We ran WC on Ru₂B₃ [P6₃/mmc] and found that its D(E) averaged from about 0.4 eV below to about 0.4 eV above E_F is 0.210 states/eV per atom.
We ran PET-OMat-S (machine-learned potential) on a neutral In self-interstitial (Inᵢ) in Y₆PdIn₂ [P-62m] (27-atom supercell, referenced to the pure elements) and found that its energy of formation is 0.63 eV.
When Rb₃Tl₃Cl₂Br₄ [Cm] is calculated with PET-OMat-S (machine-learned potential), the formation energy from the elements is -1.50 eV/atom.
When the (100) surface of Ga3Al2As2Sb3 [I-4m2] (4.2 Å film) is calculated with PBEsol+D3(BJ) (remark: doubtful: the cells may differ in a second way, such as a distortion that only some of them made, so their differences needn't come from the stated change), the theoretical direct gap E_g,dir is 1.049 eV.
We ran HSE06 on a (110)-oriented slab of Sc₂CoGa (≈9-Å-thick layer) (remark: not the ground state) and found that its magnetic moment per atom is 0.20 μ_B/atom.
When N substituting for C in Zr3V3C [Fd-3m] (1 in 4) is calculated with HSE06, the substitution energy E_sub is -2.37 eV.
When Rh-site Pt (Pt_{Rh}) (site 1 of 2) in Ti₂CrRh₂CoAl₂ [P-4m2] (1 out of 8) is calculated with r2SCAN, the substitution energy E_sub is 0.01 eV.
We ran r2SCAN on La₂Sc₂HfZrPt₄ [C222] and found that its shear sound speed (polycrystalline) is 1.649 km/s and its Debye temperature (elastic) is 195.0 K.
When the (10-10) face of LaNi₂Ga [P6₃/mmc] (10.8 Å thick) is calculated with r2SCAN+rVV10, the theoretical energy band gap is 0.00 eV.
When LiGdS₂ [R-3m] is calculated with HSE06, the volume is 20.8 Å³/atom.
We ran HSE06 on Si-site Ga (Ga_{Si}) in SiWO₅ [C2/c] (1 out of 4) and found that its theoretical max. energy gap near E_F is 3.551 eV, its theoretical HOMO-LUMO energy gap ΔE_HL is 0.000 eV, its total magnetic moment per cell is 0.997 Bohr magnetons and its largest on-site spin moment is 0.109 Bohr magnetons.
We ran HSE06 on the (001) face of Ag₂S [P2₁2₁2₁] (3.5 Å thick) and found that its E_vac − E_VBM is 4.97 eV.
When the (010) face of Mg₂Zn₂Se₃Te [Cm] (10.4 Å thick) is calculated with r2SCAN+D3(BJ), the CBM depth below vacuum is 3.27 eV.
We ran r2SCAN on the (101) face of Ag₂HgI₄ [I-42m] (11.3 Å thick) and found that its E_vac − E_VBM is 6.16 eV.
When Si substituting for Al in Zr5Cu2Al [C2/m] (1 in 4) is calculated with r2SCAN, the D(E) averaged from about 0.4 eV below to about 0.4 eV above E_F is 0.808 states/eV per atom.
When NiCu₂Al₂ [Cm] is calculated with r2SCAN+rVV10, the D(E) averaged from about 0.2 eV below to about 0.2 eV above E_F is 0.267 states/eV per atom.